formula  symmetry  functional  calculated band gap [eV]
monoclinic K2PbHgO4  P2/m, #10  HSE06  1.4
SrGaSbO5  C2/c  HSE06  4.1
rhombohedral K3NaVCl6  R-3c, #167  HSE06  4.5
LaYAg2  P4/mmm  r2SCAN  0.0
PdPuOTe2  P4/nmm  HSE06  0.0
orthorhombic AuTlSb  Pna21, #33  r²SCAN+rVV10  0.0
triclinic Ni4Pt2Ge  P1, #1  HSE06  0.0
triclinic Ni10Sn5P3  P-1, #2  r2SCAN  0.0